Task: estimate the DFT (r2SCAN) result for an interstitial F atom in orthorhombic molybdenum hemicarbide (Mo₂C) (space group Pbcn) (P_F₂ = 1 bar, solid solution only, compounds not considered) (remark: not checked against measurements).
Answer: log10 of the solubility in F atoms per host atom (100 °C) -8.6, log10 of the solubility in F atoms per host atom (400 °C) -6.6 and log10 of the solubility in F atoms per host atom (800 °C) -5.6

Task: estimate the RPBE on rescaled r²SCAN geometries result for an interstitial F atom in hexagonal niobium diboride (NbB₂) (space group P6/mmm) (P_HF = P_H₂ = 1 bar, solid solution only, compounds not considered) (remark: not checked against measurements; the real crystal is probably full of vacancies, unlike this ideal one).
Answer: log10 of the solubility in F atoms per host atom (100 °C) -92.1, log10 of the solubility in F atoms per host atom (400 °C) -53.3 and log10 of the solubility in F atoms per host atom (800 °C) -35.2

Task: estimate the r²SCAN+rVV10 on rescaled r²SCAN geometries result for an interstitial F atom in hexagonal zirconium boride (ZrB₂) (space group P6/mmm) (P_HF = P_H₂ = 1 bar, solid solution only, compounds not considered) (remark: not checked against measurements).
Answer: log10 of the solubility in F atoms per host atom (100 °C) -77.4, log10 of the solubility in F atoms per host atom (400 °C) -45.2 and log10 of the solubility in F atoms per host atom (800 °C) -30.2